rhombohedral NaICl2 in R-3m, rhombohedral, neutral Na vacancy (V_{Na}), 28-atom cell, from the pure elements by MACE-MPA-0 (machine-learned potential) => formation enthalpy 3.4 eV